crystal  symmetry  case  method  remark  result
Ta2Mo3  R-3m  neutral Mo vacancy (next to 4 Mo and 4 Ta), 35-atom cell  HSE06 hybrid DFT  -  D(E) averaged from about 0.4 eV below to about 0.4 eV above E$_F$ 0.485 states/eV per atom
Pd$_4$Ti$_3$  R$\bar{3}$  neutral Ti-on-Pd antisite defect (TiPd) (14-fold site), 28-atom cell  r2SCAN meta-GGA  -  D(E) averaged from about 0.4 eV below to about 0.4 eV above E$_F$ 1.049 states/eV per atom
TaRu3Al2  P4/mmm  Hf substituting for Ta, 1 in 4  HSE06 hybrid DFT  -  D(E) averaged from about 0.4 eV below to about 0.4 eV above E$_F$ 0.268 states/eV per atom
CHfNZr  I$\bar{4}$m2  B-on-C substitution (BC), 1 in 8  r2SCAN meta-GGA  -  D(E) averaged from about 0.4 eV below to about 0.4 eV above E$_F$ 0.232 states/eV per atom
Mg3LaY2Ag3  Amm2  -  WC  -  D(E) averaged from about 0.4 eV below to about 0.4 eV above E$_F$ 0.865 states/eV per atom
GaGeRu$_4$Zn$_2$  P4/mmm  -  HSE06 hybrid DFT  -  D(E) averaged from about 0.4 eV below to about 0.4 eV above E$_F$ 0.841 states/eV per atom
Pd13In3  Amm2  neutral Pd vacancy (site 5 of 7), 32-atom cell  GAM  -  D(E) averaged from about 0.4 eV below to about 0.4 eV above E$_F$ 0.760 states/eV per atom
C$_5$Hf$_4$Nb  C2/m  -  r2SCAN+SOC  -  D(E) averaged from about 0.4 eV below to about 0.4 eV above E$_F$ 0.198 states/eV per atom
Al$_5$Nb$_3$  P4/mmm  Fe-on-Al substitution (FeAl) (next to 6 Al and 6 Nb), 1 in 20  GGA-PBEsol  -  D(E) averaged from about 0.4 eV below to about 0.4 eV above E$_F$ 0.472 states/eV per atom; near-E$_F$ spin polarization -12.30 %; largest single-site spin moment (m$_{max}$) 1.822 μB
Rh$_3$Sn$_5$Y$_2$  Cmc2$_1$  Cd-on-Sn substitution (CdSn) (site 2 of 5), 10% Cd  GGA-PBEsol  -  D(E) averaged from about 0.4 eV below to about 0.4 eV above E$_F$ 0.500 states/eV per atom
Cu$_2$O$_3$Sr  Cmmm  Bi-on-Cu substitution (BiCu), 1 in 12  optPBE-vdW  -  D(E) averaged from about 0.4 eV below to about 0.4 eV above E$_F$ 0.298 states/eV per atom
C$_5$Hf$_2$NbTa$_2$  I4/mmm  neutral Nb vacancy (VNb), 50-atom cell  HSE06 hybrid DFT  -  D(E) averaged from about 0.4 eV below to about 0.4 eV above E$_F$ 0.182 states/eV per atom
CNbV  Pnma  -  r2SCAN meta-GGA  -  D(E) averaged from about 0.4 eV below to about 0.4 eV above E$_F$ 0.471 states/eV per atom
AlB2-type B$_2$Zr  -  Fe-on-Zr substitution (FeZr), 1 in 8  MS0  -  D(E) averaged from about 0.4 eV below to about 0.4 eV above E$_F$ 0.157 states/eV per atom; near-E$_F$ spin polarization 2.74 %; total spin magnetic moment of the cell 3.089 μB; largest single-site spin moment (m$_{max}$) 2.907 μB
Ir$_2$Se$_2$Te$_4$V  Cm  -  r2SCAN meta-GGA  -  D(E) averaged from about 0.4 eV below to about 0.4 eV above E$_F$ 0.408 states/eV per atom; near-E$_F$ spin polarization 13.09 %; largest single-site spin moment (m$_{max}$) 2.046 μB
MoNbZr  Imma  W-on-Mo substitution (WMo), 25% W  optB88-vdW  -  D(E) averaged from about 0.4 eV below to about 0.4 eV above E$_F$ 1.053 states/eV per atom
LaAu2Ge2  P4/nmm  neutral Au vacancy (4-fold site), 30-atom cell  HSE06 hybrid DFT  -  D(E) averaged from about 0.4 eV below to about 0.4 eV above E$_F$ 0.321 states/eV per atom
AgTaS3  Cmcm  Mg substituting for Ag, 1 in 6  GGA-PBEsol  -  D(E) averaged from about 0.4 eV below to about 0.4 eV above E$_F$ 0.148 states/eV per atom
AgCaCu$_4$  F$\bar{4}$3m  -  N12  -  D(E) averaged from about 0.4 eV below to about 0.4 eV above E$_F$ 0.399 states/eV per atom
AlGa$_4$Ir  I4/mcm  Si-on-Ga substitution (SiGa), 1 in 16  r2SCAN+D3(BJ)-ATM  doubtful  D(E) averaged from about 0.4 eV below to about 0.4 eV above E$_F$ 0.329 states/eV per atom
CN$_2$Nb$_2$V  Pm  -  optB88-vdW  -  D(E) averaged from about 0.4 eV below to about 0.4 eV above E$_F$ 0.505 states/eV per atom
Hf$_2$Ir$_2$MoWZr$_2$  P$\bar{4}$m2  -  r2SCAN meta-GGA  -  D(E) averaged from about 0.4 eV below to about 0.4 eV above E$_F$ 0.775 states/eV per atom; mixing enthalpy with respect to F$\bar{4}$3m HfZrMoIr and F$\bar{4}$3m HfZrWIr 0.349 meV per atom
Al$_6$TaW$_4$  Amm2  -  MS-PBEl  -  D(E) averaged from about 0.4 eV below to about 0.4 eV above E$_F$ 0.504 states/eV per atom
Pt$_4$SSe$_2$Te$_5$  P3m1  neutral Pt vacancy (VPt) (site 2 of 4), 36-atom cell  rVV10  doubtful: the average over energy may be far from the value at the Fermi level itself, and can even change the other way  D(E) averaged from about 0.4 eV below to about 0.4 eV above E$_F$ 0.412 states/eV per atom
Al$_3$Fe$_6$Hf$_2$Zr  Immm  -  r2SCAN meta-GGA  doubtful: the cells may be in different spin or electronic states, so their differences needn't come from the stated change  D(E) averaged from about 0.4 eV below to about 0.4 eV above E$_F$ 0.899 states/eV per atom; near-E$_F$ spin polarization -40.77 %; largest single-site spin moment (m$_{max}$) 2.466 μB; mixing enthalpy with respect to Fm$\bar{3}$m HfFe$_2$Al and Fm$\bar{3}$m ZrFe$_2$Al 0.277 meV per atom
La8SiBi5  I-4  neutral La vacancy (8-fold site), 28-atom cell  GGA-PBEsol  -  D(E) averaged from about 0.4 eV below to about 0.4 eV above E$_F$ 0.826 states/eV per atom
Au$_3$GaLa$_2$Zn$_4$  P$\bar{4}$m2  -  r2SCAN meta-GGA  -  D(E) averaged from about 0.4 eV below to about 0.4 eV above E$_F$ 0.587 states/eV per atom
NbVCo2  P4/mmm  Ni substituting for Co, 1 in 16  r2SCAN meta-GGA  doubtful: it relaxed to a cell whose proportions differ from the given one's by over 8%  D(E) averaged from about 0.4 eV below to about 0.4 eV above E$_F$ 0.703 states/eV per atom; near-E$_F$ spin polarization 44.24 %; total spin magnetic moment of the cell 28.91 μB; largest single-site spin moment (m$_{max}$) 1.637 μB
TaW2MoP4  P-6m2  Cl substituting for P (next to 3 Ta and 3 W), 1 in 16  r2SCAN+SOC  -  D(E) averaged from about 0.4 eV below to about 0.4 eV above E$_F$ 0.436 states/eV per atom
TiVRuSn  F-43m  Fe substituting for Ru, 1 in 8  r2SCAN meta-GGA  -  D(E) averaged from about 0.4 eV below to about 0.4 eV above E$_F$ 0.201 states/eV per atom; near-E$_F$ spin polarization -74.72 %; total spin magnetic moment of the cell 23.94 μB; largest single-site spin moment (m$_{max}$) 2.421 μB
CoIrZr$_2$  R$\bar{3}$m  neutral Co-on-Zr antisite defect (CoZr), 32-atom cell  GAM  -  D(E) averaged from about 0.4 eV below to about 0.4 eV above E$_F$ 0.720 states/eV per atom; near-E$_F$ spin polarization -10.68 %; total spin magnetic moment of the cell 2.28 μB; largest single-site spin moment (m$_{max}$) 1.998 μB
Zr2Ti2VN5  R-3m  neutral V vacancy, 40-atom cell  r2SCAN+D3(BJ)  -  D(E) averaged from about 0.4 eV below to about 0.4 eV above E$_F$ 0.413 states/eV per atom